Calculated properties

We ran r²SCAN+rVV10 on a shorted capacitor of wurtzite Al0.67Sc0.33N (0001) between Pt(111) electrodes (8 cation planes thick, ordered alloy with zigzag chains of the rarer cation, fcc Pt strained to fit the film, abrupt single-domain model, polarized from bottom to top, with one N vacancy in the outermost layer at the top interface, one per 55 Å², neutral cell, planes counted from the interface that the polarization points away from) (remark: not checked against measurements) and found that its DOS(EF) of cation plane 1 is 0.020 per eV per cation, its DOS(EF) of cation plane 2 is 0.0031 per eV per cation, its DOS(EF) of cation plane 3 is 0.00034 per eV per cation, its DOS(EF) of cation plane 4 is 7.4e-05 per eV per cation, its DOS(EF) of cation plane 5 is 8.8e-05 per eV per cation and its DOS(EF) of cation plane 6 is 0.00030 per eV per cation.